According to LAK with a full core hole on r2SCAN geometries, an O atom (neighbours Ga at 1.86 Å (which has 4 O), Zn at 1.98 Å (5 O), Ga at 2.09 Å (6 O), In at 2.39 Å (3 O); 3.49 Å from the defect) at an O vacancy (charge 0; the missing O was bonded to 1 In, 1 Ga and 2 Zn; nearest metals In at 1.5 Å, Ga at 1.8 Å, Zn at 2.2 Å, Zn at 2.7 Å and Ga at 3.5 Å) in amorphous InGaZnO$_{4}$ generated with a cooling rate of 3 K/ps (1 eV line broadening, absolute energy scale set by the measured peak of ZnO) (remark: not checked against measurements; a learned potential made the glass; includes a lasting rearrangement of the glass) has a peak cross-section of the O K-edge absorption (1st of 2 peaks) of 1.15 Mb and a peak cross-section of the O K-edge absorption (2nd of 2 peaks) of 0.74 Mb.